Calculated properties

DD-RSH-CAM predicts that Sr incorporated on the Te sublattice (Sr_Te) in α-tellurium dioxide (P4_12_12, #92) (remark: this charge state isn't settled) has a shortest Sr–O bond length, q = 0 of 2.39 angstrom, a distance of the Sr atom from the lattice site, charge 0 of 0.65 angstrom, a shortest Sr–O bond length, q = -2 of 2.39 angstrom and a distance of the Sr atom from the lattice site, charge -2 of 0.59 angstrom.